hexagonal C2 P1 S1 V4 in P-6m2; LDA (remark: doubtful: it includes the strain energy of another functional's geometry); formation energy per atom -0.87 eV per atom
tetragonal Ca2 Zn3 in P4/mbm; r2SCAN; formation energy per atom -0.18 eV per atom
monoclinic Mo7 Nb2 Ta1 W1 in Cm; PBEsol; formation energy per atom -0.09 eV per atom
CaZn2AlSi in Imm2; PET-OMat-S (machine-learned potential); formation energy per atom -0.33 eV per atom
orthorhombic Mg1 Ni1 O3 in Pnma; HSE06 (remark: doubtful: it includes the strain energy of another functional's geometry); formation energy per atom -1.44 eV per atom
monoclinic Ba1 F1 Sb1 Se2 in P21/c, 2D sheet, 1 layer thick; rVV10; formation energy per atom -1.75 eV per atom
BaCa2MgSn2O8 in P-3; LDA (remark: doubtful: it includes the strain energy of another functional's geometry); formation energy per atom -2.69 eV per atom
YAuSi in Pnma; mBEEF (remark: doubtful: it includes the strain energy of another functional's geometry); formation energy per atom -0.91 eV per atom
tetragonal Co4 Cu1 Pt5 in P4/mmm; r²SCAN-L (remark: doubtful: it includes the strain energy of another functional's geometry); formation energy per atom -0.09 eV per atom
In3AlGa3P2As5 in Cm; r2SCAN; formation energy per atom -0.44 eV per atom
orthorhombic B3 C5 Ce3 U1 in Pmm2; PBEsol; formation energy per atom -0.32 eV per atom
ZrWMoS6 in Cm; rMS-RPBEl (remark: doubtful: it includes the strain energy of another functional's geometry); formation energy per atom -0.83 eV per atom
tetragonal Ge2 Pd1 Ru1 Sr1 in I-4m2; r2SCAN; formation energy per atom -0.65 eV per atom
Ba2Sr3Nb4O15 in P3m1; r2SCAN; formation energy per atom -3.25 eV per atom
Ba2HfO4 in I4/mmm; PBEsol; formation energy per atom -3.25 eV per atom
orthorhombic Cl2 Cr1 I1 in Cmcm; optPBE-vdW (remark: not the ground state); formation energy per atom -1.12 eV per atom [experiment: Cl2 Cr1 I1 (phase not stated): formation enthalpy = -100 kcal/mol, or -1.08 eV/atom (298 K)]
orthorhombic Cd1 S3 Zn2 in Cmc21; PBEsol; formation energy per atom -0.76 eV per atom
hexagonal Ag3 Pt1 in P-6m2; r2SCAN; formation energy per atom -0.03 eV per atom
MnNi4Si2Ge4 in I-42m; HSE06 (remark: doubtful: it includes the strain energy of another functional's geometry); formation energy per atom -0.20 eV per atom
monoclinic Hf1 Mo1 N6 Zr4 in Pm; rev-vdW-DF2 (remark: doubtful: it includes the strain energy of another functional's geometry); formation energy per atom -1.70 eV per atom
monoclinic S6 Ti1 Zr2 in C2/m; LDA (remark: doubtful: it includes the strain energy of another functional's geometry); formation energy per atom -1.59 eV per atom
Ba6Pd2Zn in P-31m; PBEsol; formation energy per atom -0.27 eV per atom
tetragonal Al2 W1 Zn1 in I-4m2; r2SCAN; formation energy per atom -0.12 eV per atom
La5P4Sb in C2/m; HSE06 (remark: doubtful: it includes the strain energy of another functional's geometry); formation energy per atom -1.71 eV per atom
tetragonal ordered AlP0.4Sb0.6 in I-4m2; r²SCAN+rVV10+SOC (remark: doubtful: it includes the strain energy of another functional's geometry); formation energy per atom -0.36 eV per atom
monoclinic C1 Si4 Ta2 Zr4 in C2/m; BEEF-vdW; formation energy per atom -0.41 eV per atom
monoclinic Cd3 Li2 Mg1 Sc2 Te8 in C2; PET-OMat-S (machine-learned potential); formation energy per atom -0.79 eV per atom
Ti6CuSe2 in P-62m; r²SCAN+SOC; formation energy per atom -0.64 eV per atom
monoclinic Nb1 Ta1 Ti3 in C2/m; optB88-vdW (remark: doubtful: it includes the strain energy of another functional's geometry); formation energy per atom 0.04 eV per atom
hexagonal Ni2 Rh1 Sc3 Sn3 in P-62m; PET-OMat-S (machine-learned potential); formation energy per atom -0.71 eV per atom
monoclinic C2 Fe1 Sc2 in C2/m; r²SCAN+rVV10 (remark: doubtful: it includes the strain energy of another functional's geometry); formation energy per atom -0.48 eV per atom
MgCdRh8Zn4Ge2 in I4/mmm; PBEsol; formation energy per atom -0.48 eV per atom